Compound & Case & Functional & Remark & Favored charge state at E$_{F}$ = E$_{V}$ of orthorhombic Hf$_{0.5}$Zr$_{0.5}$O$_{2}$ [e] & Stable charge state with the Fermi level at the CBM of orthorhombic Hf$_{0.5}$Zr$_{0.5}$O$_{2}$ [e] \\
\hline
V_O–H pair near the orthorhombic Hf$_{0.5}$Zr$_{0.5}$O$_{2}$(100)/amorphous SiO$_{2}$ heterointerface & 5.9 Å into the orthorhombic Hf0.5Zr0.5O2 from interface 1 & HISS & one site in one model; shallow levels aren't counted; the passivant doesn't stay bonded at the defect; a nearby site is lower; a lower state of another sort isn't counted; its depth differs with its charge & 3 & -1 \\